First-principles data

[r²SCAN+rVV10] orthorhombic CsSmMnSe3 [Cmcm] (remark: 4f levels left out): energy above the convex hull = 0.0 meV atom⁻¹, volumetric mass density = 5.13 g cm⁻³, total magnetic moment without the 4f contribution = 0.00 μB per formula unit
[HSE06+SOC] filled skutterudite ThRu4P12, mobile holes (h⁺): 300 K Seebeck coefficient when doped to 1e+18 carriers per cubic centimeter = 308 μV K⁻¹, 300 K Seebeck coefficient when doped to 1e+19 carriers per cubic centimeter = 132 μV K⁻¹, 300 K Seebeck coefficient when doped to 1e+20 carriers per cubic centimeter = 36 μV K⁻¹